a collision-limit estimate on ωB97M(2)//PBE0-D3(BJ) with Lindemann falloff gives the gas-phase reaction CH3C(O)NCH2 → CH3CO + CH2N (remark: not checked against measurements) a log10 of an upper bound on the rate constant in s⁻¹ at 300 °C, in 100 Pa of N2 of -9.5.
a collision-limit estimate on ωB97M-V//PBE0-D3(BJ) with Lindemann falloff gives the gas-phase reaction AlH(N(CH3)2)2 → AlH(N(CH3)2)(CH3N) + CH3 (remark: not checked against measurements) a log10 of an upper bound on the rate constant in s⁻¹ at 300 °C, in 100 Pa of N2 of -13.1.
a collision-limit estimate on PBE0-D3(BJ) with Lindemann falloff gives the gas-phase reaction CH3C(NH)NH2 → CH2C(NH)NH2 + H (remark: not checked against measurements) a log10 of an upper bound on the rate constant in s⁻¹ at 300 °C, in 100 Pa of N2 of -18.5.
a collision-limit estimate on ωB97M-V//PBE0-D3(BJ) with Lindemann falloff predicts that the gas-phase reaction CH3CH(CH3)CH(CH3)CH3 → 2 CH3CHCH3 (remark: not checked against measurements) has a log10 of an upper bound on the rate constant in s⁻¹ at 300 °C, in 100 Pa of N2 of -10.7.
a collision-limit estimate on ωB97M(2)//PBE0-D3(BJ) with Lindemann falloff gives the gas-phase reaction Ta((CH3)3CN)(N(CH3)2)3 → Ta(N(CH3)2)3 + (CH3)3CN (remark: not checked against measurements; a species has a lower, rearranged form; the products need a change of spin) a log10 of an upper bound on the rate constant in s⁻¹ at 300 °C, in 100 Pa of N2 of -35.1.
a collision-limit estimate on PBE0-D3(BJ) with Lindemann falloff gives the gas-phase reaction Al(CH3CH(CH2)CH3)2Cp → Al(CH3CH(CH2)CH3)(CH3CHCH2)Cp + CH3 (remark: not checked against measurements) a log10 of an upper bound on the rate constant in s⁻¹ at 300 °C, in 100 Pa of N2 of -10.0.
a collision-limit estimate on r2SCAN-D4//PBE0-D3(BJ) with Lindemann falloff gives the gas-phase reaction AlH(CH3)I → Al(CH3)I + H (remark: not checked against measurements) a log10 of an upper bound on the rate constant in s⁻¹ at 300 °C, in 100 Pa of N2 of -13.8.
a collision-limit estimate on ωB97M-V//PBE0-D3(BJ) with Lindemann falloff gives the gas-phase reaction WH2Cp2 → WCp2 + H2 (remark: not checked against measurements; the products need a change of spin) a log10 of an upper bound on the rate constant in s⁻¹ at 300 °C, in 100 Pa of N2 of 3.2.
transition-state theory on ωB97M-V with Lindemann falloff gives the gas-phase reaction MoH2Cp2 → MoCp2 + H2 (remark: this method missed its lab check on main-group rates; spin-contaminated; a bond opens before this saddle, over an unknown barrier; the products need a change of spin) a log10 of an upper bound on the rate constant in s⁻¹ at 300 °C, in 100 Pa of N2 of 1.6.
a collision-limit estimate on CCSD(T)//PBE0-D3(BJ) with Lindemann falloff predicts that the gas-phase reaction AlH2I → AlHI + H (remark: not checked against measurements) has a log10 of an upper bound on the rate constant in s⁻¹ at 300 °C, in 100 Pa of N2 of -19.2.
a collision-limit estimate on r2SCAN-D4//PBE0-D3(BJ) with Lindemann falloff gives the gas-phase reaction Rh(EtCp)(CO)2 → Rh(EtCp)(CO) + CO (remark: not checked against measurements; the program warned about an electronic state; a ground state's spin is unsure) a log10 of an upper bound on the rate constant in s⁻¹ at 300 °C, in 100 Pa of N2 of -4.5.
a collision-limit estimate on ωB97M-V//PBE0-D3(BJ) with Lindemann falloff gives the gas-phase reaction CH3CH(CH3)NC(CH3)NC(CH3)CH3 → CH3CHNC(CH3)NC(CH3)CH3 + CH3 (remark: not checked against measurements) a log10 of an upper bound on the rate constant in s⁻¹ at 300 °C, in 100 Pa of N2 of -9.3.